Q: What does MACE-MPA-0 (machine-learned potential) give for B2 TiNi (Pm-3m)?
A: The bulk modulus is 139 GPa.
When it is measured, the bulk modulus is 140 GPa (B2).

Q: What does PBE give for zinc-blende GaSb (F-43m) (-0.75% (110) biaxial strain)?
A: The lowest q = 0 optical phonon frequency ν_opt (minus sign if imaginary) is 211.5 cm-1.

Q: What does HSE06 give for w-AlN?
A: The computed electronic band gap is 5.44 eV.
In experiments on it, the band gap is 6.3 eV (2H wurtzite, direct).

Q: What does PBE give for CuMgO2 (P-6m2) (remark: doubtful)?
A: The magnetization M is 0.10 μB/atom.

Task: estimate the PBE result for InGaAl2N4 (P-4m2) (remark: doubtful).
Answer: enthalpy of formation -0.71 eV/atom

Q: What does LAK give for a nanosheet of WTe2?
A: The mean 2D Young's modulus is 86.97 N/m.

Task: estimate the GW (G0W0@PBE) result for cubic CdRbCl3 (Pm-3m).
Answer: computed lowest direct bandgap 4.347 eV

Q: What does EAM (force field) give for AlPt3 (Pm-3m) (uniaxially strained by +3% along [110], zero transverse strain)?
A: The strain energy E_s is 12.36 meV per atom and the uniaxial normal stress (compression negative) is 8.080 GPa.

Task: estimate the PET-OMAD-S (machine-learned potential) result for Ga3AlPAs3 (Amm2) (+1.6% uniaxial strain along [010], other dimensions held).
Answer: strain energy E_s 2.200 meV per atom and uniaxial normal stress (compression negative) 1.972 GPa

Q: What does r2SCAN give for Si3SnC2 (P321)?
A: The enthalpy of formation is 0.31 eV/atom.

Task: estimate the rev-vdW-DF2 result for NiAgCo (P3m1) (remark: doubtful).
Answer: computed electronic band gap 0.00 eV

Task: estimate the PBE result for Rb4PtPdF12 (R-3m) (-1.6% biaxial strain in the (0001) plane).
Answer: strain energy E_s 0.929 meV per atom and mean in-plane stress σ_∥ (positive = tensile) -0.443 GPa

Q: What does SevenNet-l3i5 (machine-learned potential) give for Ge4Si3C (P3m1)?
A: The mean atomic volume is 19.4 Å³ per atom.

Task: estimate the Stillinger-Weber (force field) result for Zn2HgCdS4 (P3m1) (-1.2% (0001) biaxial strain).
Answer: lowest q = 0 optical phonon frequency ν_opt (minus sign if imaginary) 44.03 cm-1

Task: estimate the PET-OMAD-S+D3(BJ) (machine-learned potential) result for SiSe2 (Ibam) (uniaxially strained by -3.6% along [001], zero transverse strain).
Answer: strain energy E_s 11.18 meV per atom and uniaxial normal stress (compression negative) -4.063 GPa

Q: What does PBE give for WCrO6 (P4/mmm)?
A: The enthalpy of formation is -1.65 eV/atom.

Q: What does rev-vdW-DF2 give for NbTa2TiC4 (R3m) (ε_biax = +2% in the (0001) plane, all other strains zero)?
A: The density of electronic states g(E) within roughly 0.2 eV on either side of the Fermi level is 0.328 states/eV per atom.

Task: estimate the MACE-MPA-0 (machine-learned potential) result for hcp Pt (+3% (0001) biaxial strain).
Answer: lowest q = 0 optical phonon frequency ν_opt (minus sign if imaginary) 19.83 cm-1

Q: What does rev-vdW-DF2 give for GeBiSb3Te7 (P3m1) (-3.6% (0001) biaxial strain)?
A: The mean atomic volume is 31.0 Å³ per atom.

Q: What does PBE give for Ru4Ge3Si (R3) (-1% biaxial strain in the (11-20) plane)?
A: The strain energy E_s is 3.518 meV per atom and the mean in-plane stress σ_∥ (positive = tensile) is -3.652 GPa.

Task: estimate the PBE result for BaYLi2O5 (P4/mmm).
Answer: mean atomic volume 12.4 Å³ per atom

Task: estimate the SCAN result for SbGa2AlN4 (P-42m).
Answer: density of electronic states g(E) within roughly 0.2 eV on either side of the Fermi level 0.214 states/eV per atom

Q: What does MACE-MPA-0 (machine-learned potential) give for TaNb2N3 (Immm)?
A: The mean atomic volume is 11.2 Å³ per atom.

Q: What does r2SCAN give for tetragonal TiH2 (-0.8% (001) biaxial strain) (remark: without LO-TO splitting)?
A: The highest phonon wavenumber at q = 0 (without LO–TO splitting) is 1402 cm-1.